Calculated properties

Calculations on the etch step (*Si)2SiF2 + H2O(g) → (*Si)SiF2(OH) + *SiH (H2O breaking the Si-Si back bond; once the site has reacted with 1 HF) on Si(100) 2×1 with both atoms of every dimer bearing one H (surface area of 1.18 nm² per cell) with HSE06-D3(BJ)//r2SCAN+rVV10 (remark: r2SCAN+rVV10 missed its lab check on barriers) yield an activation barrier relative to the adsorbed state of 1.22 eV, a TS energy relative to separated reactants of 1.02 eV, an Ea,rev of 1.73 eV and a highest overall barrier between any state and a later state on the energy profile of 1.22 eV.